DFT results

- Zr on Mo's site beside a vacancy of Se in free-standing monolayer 2H-MoSe2: rev-vdW-DF2 (remark: such values missed their lab check) (+/0) thermodynamic transition level above the valence band edge -0.21 eV, (+/0) thermodynamic transition level below the conduction band edge 1.70 eV, (+1/0) charge transition level relative to the vacuum level -5.74 eV, (0/-) thermodynamic transition level above the valence band edge 0.50 eV, (0/-) thermodynamic transition level below the conduction band edge 1.00 eV, (0/-1) charge transition level relative to the vacuum level -5.04 eV
- cleavage of the FeI(CO)<sub>2</sub>–CO bond in gas-phase FeI(CO)<sub>3</sub>: ωB97M-V//ωB97X-D3(BJ) (remark: not checked against measurements; far from the other functionals; a ground state's spin is unsure) 0 K bond dissociation energy 0.59 eV
- O-vacancy defect near the interface of an amorphous SiO<sub>2</sub> film on amorphous InGaZnO<sub>4</sub> (model #2), site in the amorphous SiO<sub>2</sub> film, 4.4 Å off interface 1, CN = 2 (Si): TASK (remark: one site in one model; shallow levels aren't counted; a nearby site is lower; a lower state of another sort isn't counted) stable charge state q at E<sub>F</sub> = E<sub>V</sub> (amorphous InGaZnO<sub>4</sub>) 2 e, equilibrium charge state at E<sub>F</sub> = E<sub>C</sub> in a-InGaZnO<sub>4</sub> 0.00 e
- AlN, Ru-on-Al substitution: r2SCAN with HSE06 band edges (remark: less sure for a partly filled d or f shell; an unsure finite-size correction; the host's gap may be too narrow) (3+/2+) thermodynamic transition level above the valence band edge 0.31 eV, (3+/2+) thermodynamic transition level below the conduction band edge 5.29 eV
- melt-quenched amorphous InGaZnO<sub>4</sub> (quench rate 3 K/ps), Zn atom (bonded to 4 O at 1.89 to 2.10 Å), pristine, quenched model 3: r2SCAN with semicore states (remark: such values missed their lab check; a learned potential made the glass) ⁶⁷Zn quadrupole coupling C_Q (eQV_zz/h) 24.8 MHz
- RuSi (Pm-3m), off-center substitutional Cl at the Ru site: r2SCAN meta-GGA defect relaxation volume (216-site supercell) 8.8 Å3, minimum interatomic distance between the defect atom and Ru 2.32 angstrom, Δr(Cl), displacement of the defect atom from the site centre 0.78 angstrom, Q<sub>Bader</sub>(Cl), defect atom -1.02 e
- the reaction CH2CCH* → CH2CC* + H* on Al/Ir-terminated IrAl(110): rev-vdW-DF2 (remark: this method missed its lab check; a much lower path may exist) forward activation barrier from the adsorbed reactant 1.46 eV
- gas-phase oxidative addition NbCp(CO)3 + NH3 → NbH(NH2)Cp(CO)3: ωB97M-V//ωB97X-D3(BJ) (remark: this method missed its lab check on transition metals' reaction enthalpies) H(products) − H(reactants) at 298 K -44.5 kJ/mol, ΔG of reaction at 100 °C and 1 bar 11.9 kJ/mol, ΔG of reaction at 200 °C and 1 bar 26.7 kJ/mol, ΔG of reaction at 300 °C and 1 bar 41.2 kJ/mol, ΔG of reaction at 400 °C and 1 bar 55.3 kJ/mol
- Si, Al-vacancy complex, total spin moment of 1 μB in the 0 charge state and 2 μB in the -1 charge state: r2SCAN meta-GGA (remark: the spin is unsure; such values missed their lab check) reorganisation energy λ for q = 0, starting at the q = -1 equilibrium geometry 0.02 eV, Huang–Rhys factor S for relaxation in charge state 0 from the geometry of charge state -1 0.67, ħω_eff, charge state q = 0, along the 0/-1 configuration coordinate 27 meV, reorganisation energy λ for q = -1, starting at the q = 0 equilibrium geometry 0.02 eV, Huang–Rhys factor S for relaxation in charge state -1 from the geometry of charge state 0 0.71, ħω_eff, charge state q = -1, along the 0/-1 configuration coordinate 28 meV
- wet-etch step in which aqueous HF breaks the Si-N bond of SiH<sub>3</sub>-NHSiH<sub>3</sub> (a cluster representing high-hydrogen-content nitride or polysilazane), associative pathway, 3 additional explicit waters, etchant concentration 1 mol/L: LC-ωPBE-D3(BJ)/SMD//B3LYP-D4 (remark: this method missed its lab check) G(reactant complex) − G(separated reactants) at 25 °C 29.7 kJ/mol, Gibbs free energy change at 25 °C from the separated reactants to transition state 1 (Si-F bond-forming step) 56.6 kJ/mol, Gibbs free energy change for forming the intermediate adduct from the separated reactants at 25 °C -16.6 kJ/mol, G(TS2) − G(separated reactants) for the Si–N bond-breaking step at 25 °C -0.2 kJ/mol, ΔG of the product complex vs. separated reactants (25 °C) -13.4 kJ/mol
- gas-phase dissociation Hf(NMe2)2(OMe)⁻ → Hf(NMe2)2 + OCH3⁻: ωB97M-V//ωB97X-D3(BJ) (remark: not checked against measurements) dissociation energy at 0 K 3.57 eV
- GaAs (F-43m), ordered substitutional alloy with Cd occupying 1/8 of the Ga sites, neutral Ga<sub>7</sub>CdAs<sub>8</sub> supercell, space group F-43m, uniaxial tension along [111], all other stress components relaxed: RPBE true stress at 1% elongation 0.80 GPa, true stress at 2.5% elongation 1.98 GPa, true stress at 5% elongation 3.94 GPa, true stress at 7.5% elongation 5.73 GPa, true stress at 10% elongation 7.24 GPa, true stress at 12.5% elongation 8.30 GPa
- the gas-phase dissociative electron attachment e⁻ + OF2 → OF⁻ + F: ωB97M-V//ωB97X-D3(BJ) (remark: not checked against measurements) reaction threshold energy from thermochemistry at 0 K -0.54 eV
- bare (0001)-oriented ruthenium surface, W atom (in Cl4W; bonded to 4 Cl, and to 3 Ru of the surface) of the adsorbed product of the step WCl5 → WCl4* + Cl*, surface coverage 0.99 nm⁻²: r2SCAN ΔSCF on r2SCAN+rVV10 geometries (remark: its lab check passed, but had no case like this; its calibration, in a metal, may not carry over; the product may have lower forms; less sure for a transition metal in a compound) BE(W 4f7/2) relative to the Fermi edge with single-line experimental calibration 32.15 eV
- MeSH adsorbed on bare Cu(111), coverage 1.14 per nm², intact: r2SCAN+rVV10 shortest S_ads–Cu_surf bond distance 2.31 angstrom, largest S-C bond length change upon adsorption 0.007 angstrom, largest S-H bond length change upon adsorption 0.006 angstrom, largest C-H bond length change upon adsorption 0.002 angstrom
- Mo(110)-(2×1)-O (θ = 1/2, 3-fold hollow sites), C atom (in C2H5; bonded to 3 H and C) of reacted GaEt3 (split into C4H10Ga (on O) and C2H5 (on Mo)), surface coverage 0.89 nm⁻²: RPBE ΔSCF on r2SCAN+rVV10 geometries (remark: its lab check passed, but had no case like this; other products may be lower) BE(C 1s) relative to the Fermi edge with single-line experimental calibration 284.29 eV
- oxygen interstitial defect in a-Ga-Zn-O, Ga/Zn = 5/1, at a site where it rests at charge 0 as a peroxide ion, with O bonded to Ga at 1.94 Å, Ga at 2.27 Å, and O bonded to Ga at 1.92 Å, Zn at 2.25 Å, Ga at 2.32 Å, Fermi level at the conduction band minimum, against ½O2: r2SCAN meta-GGA (remark: a learned potential made the glass; not checked against measurements, and a related check on crystals missed; a single hole may be bound too weakly; one site in one model) formation energy at charge -1 -0.56 eV
- LaAu (Pnma), r2SCAN-relaxed structure, b < c < a: DFT (PBEsol) ρ₀λ product along a (constant mean free path approximation) 23.9 ×10⁻¹⁶ Ω m², ρλ along the b axis at constant λ 27.7 ×10⁻¹⁶ Ω m², ρ₀λ product along c (constant mean free path approximation) 22.1 ×10⁻¹⁶ Ω m², ρ·λ (constant-MFP model, with ρ taken as 3/Tr σ) 24.4 ×10⁻¹⁶ Ω m²
- hexagonal wurtzite Al<sub>0.67</sub>Sc<sub>0.33</sub>N(0001) slab between the Hf-terminated (111) surfaces of two HfN electrodes shorted together, rock-salt HfN strained to fit a film 8 cation layers thick, ordered alloy with the less common cation in zigzag chains, sharp interfaces, single domain, polarized away from the interface in question: r2SCAN+rVV10 (remark: not checked against measurements) distance between the film's outermost cation plane and the first electrode plane 2.61 angstrom, corrugation of the electrode plane nearest the film 0.06 angstrom, Q<sub>Bader</sub>/A of the electrode's nearer half 4.17 e/nm², mean Bader charge q<sub>Bader</sub> of the film's outermost N -2.14 e, maximum height of the film's N atoms above its outermost cation plane 0.55 angstrom
- amorphous Si<sub>3</sub>N<sub>4</sub> surface with 4.3 NH<sub>2</sub> nm⁻² and 4.3 NH nm⁻², reaction N-H* + Ru(C6H6)(chd) → N-Ru(chd)(C6H6·H)* (Ru(C6H6)(chd) = (benzene)(1,3-cyclohexadiene)ruthenium), 1.16 nm² slab cell, gas phase at 10 Pa: transition-state theory on optB88-vdW//r2SCAN+rVV10 (remark: r2SCAN+rVV10 missed its lab check on sticking probabilities; a lower path may exist; its edge-sharing tetrahedra may be unusually reactive; one patch of a glass that a learned potential made; the product can fall back, so it assumes a further step that takes 1 s; the slab has a lower form; with estimated vibrations) lg(r<sub>net</sub> / s⁻¹) per site, competing pathways excluded, T = 150 °C -19.5, lg(r<sub>net</sub> / s⁻¹) per site, competing pathways excluded, T = 250 °C -18.7, lg(r<sub>net</sub> / s⁻¹) per site, competing pathways excluded, T = 350 °C -18.2, lg(r<sub>net</sub> / s⁻¹) per site, competing pathways excluded, T = 450 °C -17.7
- amorphous ternary oxide containing indium and gallium in a mole ratio of 1 to 1, Ga atom (bonded to 5 O; 2.79 Å from the defect) at interstitial H (charge -1; as a hydroxyl; nearest metals Ga at 2.5 Å, In at 2.6 Å, Ga at 2.8 Å, In at 3.2 Å and In at 3.3 Å): HSE06 on r2SCAN geometries (remark: such values missed their lab check; a learned potential made the glass; metals trap two of the electrons, and in HSE06 such forms are almost never as stable as charge +1) C_Q (e²qQ/h) of ⁷¹Ga 18.0 MHz
- SiC (P6<sub>3</sub>mc), substitutional V on the Si site at the (4,4) quadruple Shockley stacking fault on the (0001) plane, charge state +1 in 4H, measured from its bulk cubic site on whichever side of the polar fault is lower in energy, Zhdanov numbers listed towards the Si-terminated face: HSE06 on r2SCAN geometries (VASP) (remark: not checked against measurements; uncertain by about 0.01 eV from the potential step across the fault) segregation energy E<sub>seg</sub> (negative if favourable) in locally hexagonal stacking, 0.9 Å from the fault centre on the anion-face side 0.109 eV, relative energy of the site with local cubic stacking 1.6 Å from the fault midplane on the cation-face side 0.129 eV, site energy E<sub>site</sub> in cubic (ABC) stacking at a distance of 3.5 Å from the central plane of the fault in the anion-face direction 0.072 eV
- Si dangling bond (backed by two Ge and one Si) with added O near the interface of HfO2/SiO2 on Si0.75Ge0.25(001) strained to Si, Si<sub>0.75</sub>Ge<sub>0.25</sub> side of interface 4, the lower (001) face of Si<sub>0.75</sub>Ge<sub>0.25</sub> against SiO<sub>2</sub>, 0.6 Å in: r2SCAN meta-GGA (remark: one site in one model; the site was built around H, so may be tight; a lower structure may be missing; the passivant also bonds to other atoms; not checked against measurements) passivation reaction energy E<sub>r</sub> (products minus reactants) using O<sub>2</sub> molecules as the reference, with the Fermi level halfway between the Si<sub>0.75</sub>Ge<sub>0.25</sub> band edges -4.94 eV, passivation reaction energy (negative if exothermic) from H2O, releasing H2 (Fermi level at mid-gap of Si0.75Ge0.25) -2.45 eV
- gaseous LaF2, name: lanthanum difluoride: ωB97M-V without VV10//ωB97X-D3(BJ) (remark: not checked against measurements) electronic contribution to the mean static polarizability 21.9 Å3
- an isolated pair of neutral Cl and Zn atoms, lowest electronic state found, relative to the separate atoms: scalar-relativistic ωB97M-V (remark: not checked against measurements) interaction energy at a separation of 1.8 Å -0.958 eV, interaction energy at a separation of 2 Å -2.046 eV
- freestanding MgO thin film with (110) surfaces and 16 cation layers derived from the Fm-3m rocksalt structure, clean surface: one-shot HSE06 on r2SCAN+rVV10 orbitals and geometries (remark: not checked against measurements; the k-mesh can miss a band edge) electron affinity measured from the bulk E<sub>C</sub> to the mean of the two surface vacuum levels 0.01 eV
- Ta(NMe2)5 adsorbed on bare Rh(111), non-dissociative adsorption, θ = 1.01 nm⁻²: rev-vdW-DF2 (remark: at best metastable, as a reacted form is lower in r2SCAN+rVV10) shortest Ta_ads–Rh_surf bond distance 2.74 angstrom
- SrCu2Si2 (I4/mmm), r2SCAN structure: PBEsol + Boltzmann transport with a constant relaxation time (remark: the same calculation in r2SCAN missed its lab check on Hall coefficients for a constant mean free path) ordinary Hall coefficient R<sub>0</sub> at 295 K in a weak field parallel to a (negative for electron-like carriers) 0.830 ×10⁻¹⁰ m³/C, ordinary Hall resistivity per unit field ρ<sub>H</sub>/B at 295 K for weak B along c (negative for electron-like conduction) -0.054 ×10⁻¹⁰ m³/C, orientationally averaged weak-field ordinary Hall coefficient at 295 K 0.535 ×10⁻¹⁰ m³/C
- gaseous Si(OtBu), name: (tert-butoxo)silicon: ωB97M-V without VV10//ωB97X-D3(BJ) electric dipole moment 2.05 D
- amorphous In-Ga oxide (In:Ga = 3:1), O atom (bonded to 3 In and 1 Ga; 2.52 Å from the defect) at interstitial H (charge -1; as a hydroxyl; nearest metals Ga at 2.5 Å, Ga at 2.5 Å, In at 2.5 Å, In at 2.6 Å and In at 2.7 Å): LAK on r2SCAN geometries (remark: such values missed their lab check; a learned potential made the glass; metals trap two of the electrons, and in HSE06 such forms are almost never as stable as charge +1) nuclear quadrupole coupling constant C_Q of ¹⁷O -2.04 MHz
- [010](701) symmetrical tilt boundary in β-tin: r2SCAN meta-GGA (remark: not checked against measurements; r2SCAN puts another bulk phase lower; may depend on the cell's size; the boundary is a wide layer) Griffith work of fracture to the crystal's plain, relaxed surfaces 0.71 J m⁻²
- H-covered Ge(111), reaction SiHCl3(g) + H* → SiHCl2* + HCl(g) (exchange with a surface group; the two bonds swap partners) at a surface Ge atom, 1.25 nm² cell: transition-state theory on ωB97M-V//r2SCAN+rVV10 with a CCSD(T) cluster correction (remark: not checked against measurements) log10 r (r in s⁻¹ per free site), from the gas phase at 1 Torr and 300 °C -15.6, log10 r (r in s⁻¹ per free site), from the gas phase at 1 Torr and 400 °C -13.0, log10 r (r in s⁻¹ per free site), from the gas phase at 1 Torr and 500 °C -11.0, log k (base 10, s⁻¹) referenced to the adsorbed state, T = 300 °C -6.9, log k (base 10, s⁻¹) referenced to the adsorbed state, T = 400 °C -4.0, log k (base 10, s⁻¹) referenced to the adsorbed state, T = 500 °C -1.8